Simulation summary

DFT (r2SCAN) gives SiBCP [P3m1] a theoretical E_gap of 0.99 eV.

DFT (r2SCAN) predicts that Pr2CuGe6 [C2/m] (remark: 4f levels left out) has a theoretical E_gap of 0.00 eV.